Computed values

Task: estimate the transition-state theory on ωB97M-V//PBE0-D3(BJ) with Lindemann falloff result for the gas-phase reaction vtms → SiH(CH3)3 + C2H2 (vtms: vinyltrimethylsilane, SiC5H12) (remark: this method missed its lab check on main-group rates).
Answer: base-10 logarithm of the reaction rate constant in s⁻¹ at 300 °C in N₂ at 100 Pa -20.5

Q: What does transition-state theory on ωB97M-V//PBE0-D3(BJ) with Lindemann falloff give for the gas-phase reaction Pt(MeCp)(CH3)3 → Pt(CH3)2 + cyclo[C(CH3)CH(CH3)CHCHCH] (remark: this method missed its lab check on main-group rates)?
A: The base-10 logarithm of the reaction rate constant in s⁻¹ at 300 °C in N₂ at 100 Pa is -5.0.

Task: estimate the transition-state theory on r2SCAN+rVV10 result for the reaction Si-O + NH3 → Si-NH2 + H-O of one molecule with one Si-O bond in organosilicate glass (SiCOH) with one methyl group to three Si (modelled as Si30C10O55H30) (at one 1.62 Å bond picked as typical, with the attacked Si bonded to 4 O, and the leaving O to 2 Si at an angle of 137° to the bond) (remark: not checked against measurements; the glass is a bond-switching model; may be several orders of magnitude too high; no tunnelling or back reaction).
Answer: log₁₀ k (k in s⁻¹, from the reactant complex, 25 °C) -19.5 and base-10 logarithm of the per-bond reaction rate in s⁻¹ under equilibrium with the gas phase (p = 1 bar, T = 25 °C) -22.2

Task: estimate the rev-vdW-DF2 + harmonic transition-state theory result for B out-diffusion at the Si-terminated tetragonal MoSi₂(112) surface (1.2 B atoms/nm², from its most stable site up to 2.15 Å deep to that on the surface) (remark: not checked against measurements).
Answer: base-10 logarithm of the rate constant in s⁻¹ at 200 °C 3.6, base-10 logarithm of the rate constant in s⁻¹ at 300 °C 5.3 and base-10 logarithm of the rate constant in s⁻¹ at 400 °C 6.4

Task: estimate the RPBE + harmonic transition-state theory on rescaled rev-vdW-DF2 geometries and vibrations result for diffusion of subsurface B toward the Cu(111) surface (2.0 B atoms/nm², from its most stable site up to 2.15 Å deep to that on the surface) (remark: not checked against measurements).
Answer: base-10 logarithm of the rate constant in s⁻¹ at 200 °C 3.5, base-10 logarithm of the rate constant in s⁻¹ at 300 °C 5.2 and base-10 logarithm of the rate constant in s⁻¹ at 400 °C 6.4

Q: What does RPBE + harmonic transition-state theory on rescaled rev-vdW-DF2 geometries and vibrations give for inward diffusion of O at the stepped Ir(211) surface (the most weakly bound atom of an adsorbed layer of 9.6 O atoms/nm² (7 per cell), with the others left on the surface, from its most stable site on the surface to that up to 2.15 Å deep) (remark: not checked against measurements; rough, as the saddle is mainly a motion of other atoms; the saddle leads to a state with another adatom moved)?
A: The base-10 logarithm of the rate constant in s⁻¹ at 200 °C is -7.9, the base-10 logarithm of the rate constant in s⁻¹ at 300 °C is -4.3 and the base-10 logarithm of the rate constant in s⁻¹ at 400 °C is -1.8.

Q: What does transition-state theory on PBE0-D3(BJ) with Lindemann falloff give for the gas-phase reaction CH3C(NH)NH2 → CH3CN + NH3 (remark: the same calculation in ωB97M-V missed its lab check on main-group rates)?
A: The base-10 logarithm of the reaction rate constant in s⁻¹ at 300 °C in N₂ at 100 Pa is -11.2.

Task: estimate the r2SCAN+rVV10 + harmonic transition-state theory on rescaled rev-vdW-DF2 geometries and vibrations result for B in-diffusion at Mo(321) (stepped surface) (1.8 B atoms/nm², from its most stable site on the surface to that up to 2.15 Å deep) (remark: not checked against measurements).
Answer: base-10 logarithm of the rate constant in s⁻¹ at 200 °C -12.0, base-10 logarithm of the rate constant in s⁻¹ at 300 °C -7.7 and base-10 logarithm of the rate constant in s⁻¹ at 400 °C -4.7

Q: What does transition-state theory on r2SCAN+rVV10 give for the reaction B-N + NH3 → B-NH2 + H-N of one molecule with one B-N bond in amorphous SiBCN containing 8 atomic percent hydrogen (modeled as Si₂₈B₂₄N₅₄C₈H₁₀) (at one 1.58 Å bond picked as typical, with the attacked B bonded to 3 N, and the leaving N to 3 B and 1 Si at angles of 103°, 106° and 136° to the bond) (remark: not checked against measurements; the glass is a bond-switching model; other bonds change too; this glass's gap and easiest reactions may be those of defects; may be several orders of magnitude too high; includes the molecule's move from another atom, where it may react more easily; no tunnelling or back reaction)?
A: The log₁₀ k (k in s⁻¹, from the reactant complex, 25 °C) is -21.8.

Task: estimate the transition-state theory on PBE0-D3(BJ) with Lindemann falloff result for the gas-phase reaction Si2Cl6 → SiCl4 + SiCl2 (remark: the same calculation in ωB97M-V missed its lab check on main-group rates).
Answer: base-10 logarithm of the reaction rate constant in s⁻¹ at 300 °C in N₂ at 100 Pa -3.9

Q: What does transition-state theory on ωB97M-V//PBE0-D3(BJ) with Lindemann falloff give for the gas-phase reaction CH3N(CH3)CHO → HN(CH3)2 + CO (remark: this method missed its lab check on main-group rates)?
A: The base-10 logarithm of the reaction rate constant in s⁻¹ at 300 °C in N₂ at 100 Pa is -16.8.

Task: estimate the transition-state theory on r2SCAN-D4//PBE0-D3(BJ) with Lindemann falloff result for the gas-phase reaction Ti(N(CH3)2)4 → Ti(CH3NCH2)(N(CH3)2)2 + HN(CH3)2 (remark: the same calculation in ωB97M-V missed its lab check on main-group rates; the saddle lies below the separated products).
Answer: base-10 logarithm of the reaction rate constant in s⁻¹ at 300 °C in N₂ at 100 Pa -0.2

Task: estimate the r2SCAN+rVV10 + harmonic transition-state theory on rescaled rev-vdW-DF2 geometries and vibrations result for outward C diffusion at NiAl(110) (Al/Ni termination) (1.4 C atoms/nm², from its most stable site up to 2.15 Å deep to that on the surface) (remark: not checked against measurements).
Answer: base-10 logarithm of the rate constant in s⁻¹ at 200 °C 12.7, base-10 logarithm of the rate constant in s⁻¹ at 300 °C 12.8 and base-10 logarithm of the rate constant in s⁻¹ at 400 °C 12.8

Task: estimate the transition-state theory on r2SCAN+rVV10 result for the reaction Si-O + HCl → Si-Cl + H-O of one molecule with one Si-O bond in a-SiO₂ (at one 1.63 Å bond picked for a low transition state, with the attacked Si bonded to 4 O, and the leaving O to 2 Si at an angle of 122° to the bond) (remark: not checked against measurements; a learned potential made the glass; may be several orders of magnitude too high; the highest of 2 saddles; rough, as the saddle's unstable mode wasn't resolved; no tunnelling or back reaction).
Answer: log₁₀ k (k in s⁻¹, from the reactant complex, 25 °C) -9.1 and base-10 logarithm of the per-bond reaction rate in s⁻¹ under equilibrium with the gas phase (p = 1 bar, T = 25 °C) -9.1

Q: What does rev-vdW-DF2 + harmonic transition-state theory give for diffusion of subsurface N toward the Ru(10-10) surface (1.4 N atoms/nm², from its most stable site up to 2.15 Å deep to that on the surface) (remark: almost no barrier, so only a formal rate)?
A: The base-10 logarithm of the rate constant in s⁻¹ at 200 °C is 12.8, the base-10 logarithm of the rate constant in s⁻¹ at 300 °C is 12.8 and the base-10 logarithm of the rate constant in s⁻¹ at 400 °C is 12.8.

Task: estimate the transition-state theory on CCSD(T)//PBE0-D3(BJ) with Lindemann falloff result for the gas-phase reaction cyclo[CH(SiH3)CHCHCHCH] → cyclo[C(SiH2)CHCHCHCH] + H2 (remark: the same calculation in ωB97M-V missed its lab check on main-group rates).
Answer: base-10 logarithm of the reaction rate constant in s⁻¹ at 300 °C in N₂ at 100 Pa -15.4

Task: estimate the RPBE + harmonic transition-state theory on rescaled rev-vdW-DF2 geometries and vibrations result for outward N diffusion at NiSi(111) (Ni/Si termination) (axes b < a < c, the most weakly bound atom of an adsorbed layer of 5.2 N atoms/nm² (4 per cell), with the others left on the surface, from its most stable site up to 2.15 Å deep to that on the surface) (remark: not checked against measurements; the layer reconstructs the surface, and other reconstructions may be lower).
Answer: base-10 logarithm of the rate constant in s⁻¹ at 200 °C 9.7, base-10 logarithm of the rate constant in s⁻¹ at 300 °C 10.3 and base-10 logarithm of the rate constant in s⁻¹ at 400 °C 10.7

Task: estimate the r2SCAN+rVV10 + harmonic transition-state theory on rescaled rev-vdW-DF2 geometries and vibrations result for outward C diffusion at CoSi₂(110) (Co/Si termination) (1.2 C atoms/nm², from its most stable site up to 2.15 Å deep to that on the surface) (remark: not checked against measurements; a lower route may have been missed).
Answer: base-10 logarithm of the rate constant in s⁻¹ at 200 °C 10.4, base-10 logarithm of the rate constant in s⁻¹ at 300 °C 10.8 and base-10 logarithm of the rate constant in s⁻¹ at 400 °C 11.2

Task: estimate the RPBE + harmonic transition-state theory on rescaled rev-vdW-DF2 geometries and vibrations result for outward migration of atomic nitrogen at the silicon-terminated (10-12) surface of TaSi₂ (1.0 N atoms/nm², from its most stable site up to 2.15 Å deep to that on the surface) (remark: not checked against measurements).
Answer: base-10 logarithm of the rate constant in s⁻¹ at 200 °C 8.5, base-10 logarithm of the rate constant in s⁻¹ at 300 °C 9.3 and base-10 logarithm of the rate constant in s⁻¹ at 400 °C 9.9

Task: estimate the transition-state theory on r2SCAN+rVV10 result for the reaction Si-CH3 + NH3 → Si-NH2 + CH4 of one molecule with one Si-CH3 bond in amorphous porous organosilicate (SiCOH) with a 2:3 molar ratio of methyl groups to silicon (Si₂₇C₁₈O₄₅H₅₄ structural model) (at one 1.84 Å bond picked as typical, with the attacked Si bonded to 3 O and 1 C, and the leaving C to 3 H and 1 Si at angles of 109°, 111° and 112° to the bond) (remark: not checked against measurements; the glass is a bond-switching model; may be several orders of magnitude too high; no tunnelling or back reaction).
Answer: log₁₀ k (k in s⁻¹, from the reactant complex, 25 °C) -31.2 and base-10 logarithm of the per-bond reaction rate in s⁻¹ under equilibrium with the gas phase (p = 1 bar, T = 25 °C) -31.5

Q: What does r2SCAN+rVV10 + harmonic transition-state theory on rescaled rev-vdW-DF2 geometries and vibrations give for outward migration of atomic oxygen at the aluminum-terminated (110) surface of Al₃Ti (the most weakly bound atom of an adsorbed layer of 10.0 O atoms/nm² (7 per cell), with the others left on the surface, from its most stable site up to 2.15 Å deep to that on the surface) (remark: not checked against measurements; the layer reconstructs the surface, and other reconstructions may be lower; metastable, as a structure with another adatom moved lies lower; rough, as the saddle is mainly a motion of other atoms)?
A: The base-10 logarithm of the rate constant in s⁻¹ at 200 °C is 5.5, the base-10 logarithm of the rate constant in s⁻¹ at 300 °C is 6.7 and the base-10 logarithm of the rate constant in s⁻¹ at 400 °C is 7.6.

Task: estimate the rev-vdW-DF2 + harmonic transition-state theory result for H ingress at the Si-terminated (110) face of Mo₃Si (1.5 H atoms/nm², from its most stable site on the surface to that up to 2.15 Å deep, no tunneling) (remark: not checked against measurements).
Answer: base-10 logarithm of the rate constant in s⁻¹ at 200 °C 2.8, base-10 logarithm of the rate constant in s⁻¹ at 300 °C 4.5 and base-10 logarithm of the rate constant in s⁻¹ at 400 °C 5.8

Task: estimate the transition-state theory on ωB97M-V//PBE0-D3(BJ) with Lindemann falloff result for the gas-phase reaction Al(CH3CH(CH3)O)I2 → AlHI2 + CH3C(CH3)O (remark: this method missed its lab check on main-group rates; the saddle lies below the separated products).
Answer: base-10 logarithm of the reaction rate constant in s⁻¹ at 300 °C in N₂ at 100 Pa 1.8

Q: What does transition-state theory on ωB97M-V//PBE0-D3(BJ) with Lindemann falloff give for the gas-phase reaction Al(CH3CH(CH2)CH3)Cl2 → Al(CH3)Cl2 + CH3CHCH2 (remark: this method missed its lab check on main-group rates)?
A: The base-10 logarithm of the reaction rate constant in s⁻¹ at 300 °C in N₂ at 100 Pa is -1.1.